Calculated properties

Compound & Symmetry & Theory & Remark & Result \\
\hline
Pm3̄m YPd₃(111) on top of Pm3̄m LaPd₃(111) & - & r²SCAN+rVV10 & - & ideal work of separation (W_sep) 3.27 J m⁻²; closest atomic contact across the interface 2.89 Å; work function of YPd₃ minus that of LaPd₃ 0.447 eV \\
Pm3̄n V₃Ge(111)/P3̄m1 Nd₂O₃(0001) & - & r²SCAN+rVV10 with HSE06 band edges & this method failed a lab check: a barrier's change between two metals on one substrate; 4f levels left out & electron Schottky barrier 1.25 eV; hole Schottky barrier 4.02 eV \\
Pm-3n V3Sb(100) on Pnma GeS(100), fit 2 & - & r²SCAN+rVV10 & this method failed a lab check: work of separation & ideal work of separation (W_sep) 2.24 J m⁻² \\
P6₃/mmc Ru(0001) on top of Pmn2₁ Cu₂ZnSiS₄(010) & - & r²SCAN+rVV10 & this method failed a lab check: work of separation & ideal work of separation (W_sep) 1.62 J m⁻² \\
Fm-3m Cu(100) on I4/m XeIF7(001) & - & r²SCAN+rVV10 with HSE06 band edges & this method failed a lab check: a barrier's change between two metals on one substrate & electron Schottky barrier 1.30 eV; hole Schottky barrier 3.39 eV \\
Fm3̄m Pt(111) on top of P3̄m1 Ba₅Ta₄O₁₅(0001), fit 2 & - & r²SCAN+rVV10 & - & closest atomic contact across the interface 3.03 Å; interface dipole barrier 1.68 eV \\
C2/c GdNbO₄(221̄) on top of P3̄m1 CaMg₂As₂(0001), fit 2 & - & r²SCAN+rVV10 & - & ideal work of separation (W_sep) 0.952 J m⁻²; closest atomic contact across the interface 1.90 Å; interface dipole barrier 0.346 eV \\
Pnma FeB(001) on I-42d ZnGeAs2(100) & - & r²SCAN+rVV10 with HSE06 band edges & this method failed a lab check: a barrier's change between two metals on one substrate & electron Schottky barrier 0.439 eV; hole Schottky barrier 0.583 eV \\
Fm3̄m SrF₂(110)/Pbam PbZrO₃(001) & - & r²SCAN+rVV10 with HSE06 band edges & - & valence band discontinuity ΔEv (positive if higher in SrF₂) -4.18 eV; conduction band discontinuity ΔEc (positive if higher in SrF₂) 1.36 eV \\
Fm3̄m Au(111) on top of P6₃/mmc Re(0001) & - & r²SCAN+rVV10 & - & ideal work of separation (W_sep) 3.17 J m⁻²; closest atomic contact across the interface 2.71 Å; work function of Au minus that of Re 0.180 eV \\
Fm-3m Cu(110) on P63/mmc SrIn2P2(0001) & - & r²SCAN+rVV10 with HSE06 band edges & this method failed a lab check: a barrier's change between two metals on one substrate & electron Schottky barrier 0.820 eV; hole Schottky barrier 0.182 eV \\
Ca1 Ir2 Zr2 & I4/mmm, No. 139 & r2SCAN & - & cell volume per atom 22.4 Å³ per atom \\
interface of InAs₀.₃₇₅Sb₀.₆₂₅ with InSb, pseudomorphic on InAs₀.₃₁₂₅Sb₀.₆₈₇₅(001) & - & HSE06 + SOC & a layer has next to no gap & conduction band discontinuity ΔEc (positive if higher in InSb) 0.393 eV; valence band discontinuity ΔEv (positive if higher in InAs₀.₃₇₅Sb₀.₆₂₅) -0.221 eV; calculated band gap Eg of InAs₀.₃₇₅Sb₀.₆₂₅ -0.0606 eV; calculated band gap Eg of InSb 0.111 eV \\
Fm-3m Pt(110) on P63/m Nb3S4(10-10) & - & r²SCAN+rVV10 & - & ideal work of separation (W_sep) 2.79 J m⁻²; closest atomic contact across the interface 2.24 Å; work function of Pt minus that of Nb₃S₄ 1.84 eV \\
CrIr/a-ZrO₂ interface & - & r2SCAN & a learned potential made the glass; this method failed a lab check: effective work function on HfO₂ & eWF 4.45 eV \\
I-42d ZnSnAs2(100) on F-43m InP(100), fit 2 & - & r²SCAN+rVV10 with HSE06 band edges & - & valence band discontinuity ΔEv (positive if higher in ZnSnAs₂) 0.537 eV; conduction band discontinuity ΔEc (positive if higher in ZnSnAs₂) -0.202 eV \\